DFT results

We ran transition-state theory on r2SCAN+rVV10 on the reaction C4H3S* + H2 → thiophene + H* at a full inhibitor layer of thiophene (bound by thiophene → C4H3S* + ½ H2; 4.7 per nm²) on clean Cu(111) (1.48 nm² cell, gas at 10 Pa) (remark: this method missed its lab check on layers' densities and losses; the loss may only thin the layer) and found that its log10 of the net rate per site in s⁻¹, ignoring competing reactions (150 °C) is -8.8, its log10 of the net rate per site in s⁻¹, ignoring competing reactions (250 °C) is -6.6, its log10 of the net rate per site in s⁻¹, ignoring competing reactions (350 °C) is -5.2 and its log10 of the net rate per site in s⁻¹, ignoring competing reactions (450 °C) is -4.1. When the reaction [C4H9S]* + HfCp(OMe)3 → OMe* + [C4H9S]Hf(C5H5)(OMe)2 (HfCp(OMe)3 = (cyclopentadienyl)trimethoxohafnium) at a full inhibitor layer of butanethiol (bound by BuSH → C4H9S* + ½ H2; 6.1 per nm²), less one molecule per cell, on clean W(110) (1.48 nm² cell, gas at 10 Pa) is calculated with transition-state theory on rev-vdW-DF2//r2SCAN+rVV10 (remark: not checked against measurements; from a constrained structure, not a true saddle; the final products' energy is unknown; the reference layer relaxed to a lower form; with estimated vibrations), the log10 of the net rate per site in s⁻¹, ignoring competing reactions (150 °C) is -45.4, the log10 of the net rate per site in s⁻¹, ignoring competing reactions (250 °C) is -38.2 and the log10 of the net rate per site in s⁻¹, ignoring competing reactions (350 °C) is -33.2. We ran rev-vdW-DF2//r2SCAN+rVV10 on the reaction [C6H6N]* + TiI4 → I* + [C6H6N]TiI3* at a full inhibitor layer of aniline (bound by aniline → C6H6N* + ½ H2; 4.5 per nm²), less one molecule per cell, on bare TiN(100) surface (1.78 nm² cell) (remark: not checked against measurements; a product has no bond to the surface, and might desorb; other bonds change too) and found that its reaction energy (from the separated reactants to the adsorbed products) is -0.52 eV. We ran r2SCAN+rVV10 on H2O adsorbed on a full inhibitor layer of trimethoxy(phenyl)silane (bound by SiPh(OMe)3 + H* → SiC8H11O2* + CH4O; 2.1 per nm²) on amorphous SiO2 with 4.1 OH per 100 Å² of surface (1.45 nm² cell) (remark: one patch of a glass that a learned potential made; the slab has a lower form) and found that its change in the cell's dipole moment on adsorption (positive if its positive end points outward) is 0.08 e Å, its zero-point correction to the adsorption energy is 0.12 eV and its harmonic entropy of adsorption (250 °C, 1 bar) is -153 J/(mol K). When the reaction AlHMe2 → AlHMe* + Me* (AlHMe2 = hydridodimethylaluminium) on bare Ru(0001) (1.01 nm² cell) is calculated with optB88-vdW//r2SCAN+rVV10 (remark: not checked against measurements; other bonds change too), the reaction energy (from the separated reactants to the adsorbed products, with the surface annealed) is -3.10 eV. We ran transition-state theory on r2SCAN+rVV10 on the reaction [C6H6N]* + GaCl3 → Cl* + [C6H6N]GaCl2 at a full inhibitor layer of aniline (bound by aniline + OH* → C6H6N* + H2O; 4.2 per nm²) on amorphous HfO2 with 6.7 OH per nm² (1.19 nm² cell, gas at 10 Pa) (remark: not checked against measurements; from a constrained structure, not a true saddle; in the adsorbed product the ligand only bridges to the surface; one patch of a glass that a learned potential made; the top may be a constrained point on the way into the layer; with estimated vibrations) and found that its log10 of the reverse rate constant in s⁻¹ (250 °C) is 1.7.